Computed values

AlN(0001) with 3 NH2 + 1 NH3 per four top-layer Al atoms, one on each, etch step *Al + *NH2 + HF(g) → *Al-F + NH3(g) (HF turning NH2 into NH3), A_cell = 1.00 nm²
functional: HSE06-D3(BJ)//r2SCAN+rVV10
remark: not checked against measurements; includes a rearrangement after desorption; the polar slab has an unscreened field
desorption energy E_des of the volatile product: -1.19 eV

RuAl(110) at a terrace F density of 4.0 per nm², etch step *AlF + *F → AlF2(g) (the Al is an adatom, and takes F from the terrace), 1.00 nm² slab cell
functional: r2SCAN+rVV10
remark: not checked against measurements; its electronic state is in doubt; r2SCAN+rVV10's magnetism here may be an artefact; the open-shell product is less sure
desorption energy of the product molecule: 3.44 eV

Ru(0001) with a terrace Cl coverage of 1.0 nm⁻², etch step *RuO2 + *Cl → RuO2Cl(g) (the Ru is an adatom, and takes Cl from the terrace), 1.01 nm² slab cell
functional: rev-vdW-DF2//r2SCAN+rVV10
remark: not checked against measurements; a structure isn't fully relaxed; its electronic state is in doubt; the open-shell product is less sure
desorption energy of the product molecule: 4.22 eV

SiO2(0001) (α-quartz, 9.7 geminal SiOH/nm²), etch step (*O)SiF3 + PF5(g) → *OPF4 + SiF4(g) (PF5 breaking the last Si-O back bond; once the site has reacted with 1 HF), A_cell = 1.44 nm²
functional: HSE06-D3(BJ)//r2SCAN+rVV10 with a ωB97M-V cluster correction
remark: not checked against measurements; includes a rearrangement after desorption; other bonds change too
desorption energy E_des of the volatile product: -1.98 eV